[MEAM (force field)] MnNi (space group #38), +1% uniaxial strain along [010]: energy relative to the unstrained cell = 0.624 meV/atom, uniaxial stress, positive in tension = 1.664 GPa
[PBE+D3(BJ)] arsenic triselenide (space group #12) (remark: without LO-TO splitting): highest zone-center phonon = 241 cm⁻¹
[Stillinger-Weber (force field)] CdHgSe2 (space group #115), +0.5% biaxial strain in the (001) plane: lowest optical phonon at the zone centre (negative if imaginary) = 82.20 cm⁻¹
[PBE0@PBE] Ge2COS (space group Cc), +1.5% biaxial strain in the (001) plane: computed smallest direct gap = 3.158 eV
[HSE] magnesium chloride (space group #115): computed band gap = 6.29 eV; vs experiment: MgCl2 (R-3m): band gap = 9.2 eV
[LDA (VWN)] CNbP2Ti2 (space group #156): density of states within about 0.2 eV of the Fermi level = 0.600 states/eV per atom
[GGA-PBEsol] HfO8Zr3 (space group #65), at 2 GPa: lattice constant a = 7.131 Å, lattice constant b = 10.09 Å, lattice constant c = 3.566 Å, density = 7.513 g/cm³, mean distance to the nearest neighbour = 2.176 Å, shortest distance from Zr to its first shell of neighbours = 2.182 Å
[GGA-PBE] La2LuO6Y (space group #6), +1.6% biaxial strain in the (100) plane: electron effective mass = 1.41 electron masses
[SevenNet-0+D3(BJ) (machine-learned potential)] GaAlAsSb (space group Pmm2), -2% biaxial strain in the (001) plane: lowest optical phonon at the zone centre (negative if imaginary) = 74.96 cm⁻¹
[LDA] Mn2Ni3Rh3 (space group #115): volume = 11.6 Å³ per atom
[GGA-PBE] AsGa3N4 (space group #156): formation energy = 0.03 eV per atom
[GFN1-xTB (tight binding)] MoSe4W (space group #187), -2% biaxial strain in the (0001) plane (remark: doubtful: it relaxed to a cell whose proportions differ from the given one's by over 8%): lowest optical phonon at the zone centre (negative if imaginary) = 22.84 cm⁻¹